Simulation summary

AlAs$_2$In$_2$Sb (P3m1, #156), (0001) plane strained biaxially by -2.4%; MACE-MPA-0 (machine-learned potential); lowest optical phonon frequency at Γ (imaginary shown as negative) 29.07 cm-1
C$_3$Ge$_5$ (P$\bar{4}$3m, #215); PET-MAD-S 1.6 (machine-learned potential); lowest optical phonon frequency at Γ (imaginary shown as negative) 150.9 cm-1
W$_3$CrN$_4$ (tungsten chromium nitride) (P3m1, #156); PET-OMat-S (machine-learned potential); lowest optical phonon frequency at Γ (imaginary shown as negative) 29.30 cm-1
wurtzite GaN (P63mc), +3% biaxial strain in the (0001) plane, other dimensions held; DFT-PBE; lowest optical phonon frequency at Γ (imaginary shown as negative) 136.6 cm-1
TiSiC2 (P3m1), +1.2% biaxial strain in the (0001) plane; DFT-PBE; lowest optical phonon frequency at Γ (imaginary shown as negative) 55.53 cm-1; mean high-frequency relative permittivity 12.68; static refractive index n(0) averaged over directions 3.560
MgZn$_3$O$_4$ (magnesium zinc oxide) (P3m1, #156); DFT-PBE; lowest optical phonon frequency at Γ (imaginary shown as negative) 72.62 cm-1
MgZnO$_2$ (magnesium zinc oxide) (P3m1, #156); DFT-PBEsol; lowest optical phonon frequency at Γ (imaginary shown as negative) 130.8 cm-1; mean high-frequency relative permittivity 3.806; static refractive index n(0) averaged over directions 1.951
GaAlAs2 (R3m), on the lattice of GaAlP2; DFT-PBE; lowest optical phonon frequency at Γ (imaginary shown as negative) 49.54 cm-1
Cd$_2$In$_3$GaO$_8$ (cadmium indium gallium oxide) (R$\bar{3}$m, #166); MACE-MPA-0 (machine-learned potential); lowest optical phonon frequency at Γ (imaginary shown as negative) 82.58 cm-1
BaSrZr2Te6 (P-6m2); SevenNet-0 (machine-learned potential); lowest optical phonon frequency at Γ (imaginary shown as negative) -43.79 cm-1
HfO2 (P42/nmc), +1.5% biaxial strain in the (001) plane, other dimensions held; DFT-PBEsol; lowest optical phonon frequency at Γ (imaginary shown as negative) 22.70 cm-1; mean high-frequency relative permittivity 5.136 [measured: unstrained HfO2 (phase not stated): electronic permittivity = 4 (from refractive index squared)]
TaNbC$_2$ (tantalum niobium carbide) (R$\bar{3}$m, #166); PET-OMat-S (machine-learned potential); lowest optical phonon frequency at Γ (imaginary shown as negative) 92.93 cm-1